Computed values

## tetragonal GeSn2Zn3O6 [#99], at p = 1 GPa
rev-vdW-DF2 results
average electron effective mass: 0.72 m0

## rhombohedral BaP2HfO6 [#148]
HSE results
average electron effective mass: 0.72 m0